Simulation summary

Calculations on Mg₂Ru(CN)₆ (P-31m) with r2SCAN+rVV10 yield a crystallographic density Dx of 2.47 g cm⁻³, an energy relative to competing phases of 170 meV/atom and a cohesion energy of 5.95 eV atom⁻¹.